Crystal & System & Method & Remark & Infrared intensity (per cell, summed over both in-plane directions) [km/mol] \\
\hline
OH-terminated α-cristobalite SiO$_{2}$(101) with 4.9 single Si-OH groups per nm² & band of the umbrella of CH3 bonded to Si (3 modes per cell) at the reacting site before the step O-SiMe3* + GaMe3 → O-GaMe2* + SiMe4 (earlier: SiMe3(NMe2) binds at O-H and loses NMe2 as HNMe2), slab model with a cell area of 1.6 nm² & DFT-PBEsol & not checked against measurements; rough, from few k-points & 99 \\